[r²SCAN+rVV10] hydroxylated α-cristobalite SiO2(101) (single silanols, 4.9 OH/nm²), band of the antisymmetric Si-O stretch of O bonded to two Si (one mode per cell) at the reacting site before the step O-SiMe3* + ZrCp(NMe2)3 → O-Zr(C5H5)(NMe2)2* + SiMe3(NMe2) (earlier: SiMe3(NMe2) binds at O-H and loses NMe2 as HNMe2), cell area 1.6 nm² (remark: not checked against measurements): infrared band strength per cell for out-of-plane polarisation = 310 km/mol
[r²SCAN+rVV10] a-InGaZnO4 terminated by OH at an areal density of 6.9 nm⁻², band of the umbrella of CH3 bonded to C (one mode per cell) at the reacting site before the step O-H* + O-ZnEt* → (O)2Zn* + C2H6 (earlier: ZnEt2 binds at O-H and loses Et as C2H6), cell area 1.2 nm² (remark: not checked against measurements; one small patch, and a learned potential made the glass): infrared band strength per cell for out-of-plane polarisation = 2.4 km/mol
[r²SCAN+rVV10] hydroxylated (-111)-oriented monoclinic HfO2 surface with 2.3 × 10¹⁴ terminal and 2.3 × 10¹⁴ bridging OH per cm², band of the antisymmetric Hf-O stretch of O bonded to four Hf (mixed with the symmetric Hf-O stretch of OH bonded to two Hf; Hf-O stretch of O bonded to C and Hf; one mode per cell) at the reacting site after the step O-H* + Hf(OMe)4 → O-Hf(OMe)3* + MeOH, cell area 1.3 nm² (remark: not checked against measurements; the product may have lower forms; less sure, as it couples to atoms that were held): infrared band strength per cell for out-of-plane polarisation = 18 km/mol
[rev-vdW-DF2] Cu(111) (clean), band of the bend of CH bonded to two C and Cu (mixed with the C-C stretch of CH bonded to two C and Cu; the 4th highest in wavenumber of 8 such; 2 modes per cell) at the reacting site after the step RuCp2 → Ru(C5H5)* + C5H5*, cell area 0.9 nm² (remark: not checked against measurements; the product may have lower forms): infrared band strength per cell for out-of-plane polarisation = 0.2 km/mol
[PBEsol] clean alpha-Al2O3 (0001), band of the C-H stretch of CH3 bonded to Si (the higher in wavenumber of 2 such; one mode per cell) at the reacting site after the step SiMe3Cl → SiMe3* + Cl*, cell area 1.4 nm² (remark: not checked against measurements; other bonds also changed, which the equation doesn't show; the product may have lower forms; rough, from few k-points): in-plane IR intensity per cell (x + y) = 5.7 km/mol
[rev-vdW-DF2] Mo(110) (clean), band of the C-H stretch of CH3 bonded to three Mo (one mode per cell) at the reacting site after the step OMe* → O* + CH3* (earlier: OMe is adsorbed alone), cell area 1.1 nm² (remark: not checked against measurements; the product may have lower forms): infrared band strength per cell for out-of-plane polarisation = 0.1 km/mol
[PBEsol] β-phase Si3N4 (0001) surface with areal densities of 6.0 OH/nm² and 6.0 NH/nm², band of the bend of OH bonded to Si (mixed with the antisymmetric Si-N stretch of NH bonded to two Si; Si-O stretch of OH bonded to Si; 9 modes per cell), cell area 1.5 nm² (remark: not checked against measurements): infrared band strength per cell for out-of-plane polarisation = 220 km/mol
[PBEsol] hydroxylated (0001) surface of hexagonal La2O3 with 10.0 OH groups per square nanometer, band of the O-H stretch of hydrogen-bonded OH bonded to two La (one mode per cell) at the reacting site before the step O-H* + HfCl4 → O-HfCl3* + HCl, cell area 1.2 nm² (remark: not checked against measurements; one of several forms of this termination): infrared band strength per cell for out-of-plane polarisation = 8.3 km/mol
[r²SCAN+rVV10] Ge(111), with one H on each top Ge atom, band of the symmetric Mo-O stretch of O bonded to Mo (one mode per cell) at the reacting site after the step Ge-H* + MoO2Cl2 → Ge-MoO2Cl* + HCl, 1.2 nm² cell (remark: not checked against measurements; the product may have lower forms): infrared band strength per cell for out-of-plane polarisation = 22 km/mol
[r²SCAN+rVV10] Si(100)-(2×1) with the dangling bond of each dimer atom saturated by H, band of the rock of CH3 bonded to N (mixed with the antisymmetric N-C stretch of CH3 bonded to N; the 3rd highest in wavenumber of 3 such; 2 modes per cell) at the reacting site after the step Si-H* + Mo(NtBu)2(NMe2)2 → Si-Mo(NtBu)2(NMe2)* + HNMe2, cell area 1.2 nm² (remark: not checked against measurements; the product may have lower forms): infrared band strength per cell for out-of-plane polarisation = 0.0 km/mol
[rev-vdW-DF2] Ru(0001) + 1/4 ML O (hcp hollows, 2×2), band of the umbrella of CH3 bonded to three Ru (one mode per cell) at the reacting site after the step AlMe3 → AlMe2* + Me*, cell area 1.0 nm² (remark: not checked against measurements; the product may have lower forms): infrared band strength per cell for out-of-plane polarisation = 6.5 km/mol
[PBEsol] hydroxylated (0001) surface of wurtzite ZnO with 5.6 bridging OH groups per nm², band of the bend of OH bonded to three Zn (the higher in wavenumber of 2 such; 4 modes per cell) at the reacting site before the step O-H* + HfCl4 → O-HfCl3* + HCl, cell area 1.1 nm² (remark: not checked against measurements; the slab has an unscreened polarization field; rough, from few k-points): in-plane IR intensity per cell (x + y) = 180 km/mol
[rev-vdW-DF2] MgO(111) with a bridging OH density of 13.1 nm⁻², band of the bend of OH bonded to three Mg (the 2nd highest in wavenumber of 4 such; one mode per cell) at the reacting site after the step O-H* + Hf(NMe2)4 → O-Hf(NMe2)3* + HNMe2, cell area 0.9 nm² (remark: not checked against measurements; the product may have lower forms): infrared band strength per cell for out-of-plane polarisation = 0.0 km/mol
[PBEsol] bare Rh(111), band of the up-and-down vibration of H bonded to three Rh (one mode per cell) at the reacting site before the step F* + H* → HF (earlier: HF dissociates at a bond to H), 1.0 nm² cell (remark: not checked against measurements): infrared band strength per cell for out-of-plane polarisation = 0.1 km/mol
[r²SCAN+rVV10] Ir(111) (clean), band of the in-plane vibration of H bonded to three Ir (the 2nd highest in wavenumber of 3 such; one mode per cell) at the reacting site after the step SiH3* → SiH2* + H* (earlier: SiH4 dissociates at its bond to H), cell area 1.0 nm² (remark: not checked against measurements; one H had left the Si atom beforehand, which the equation doesn't show; the product may have lower forms): infrared band strength per cell for out-of-plane polarisation = 0.1 km/mol